According to PET-OMAD-S (machine-learned potential), MgPd3Cu2 (P-3m1) (remark: without LO-TO splitting) has a highest phonon wavenumber at q = 0 (without LO–TO splitting) of 307 cm⁻¹.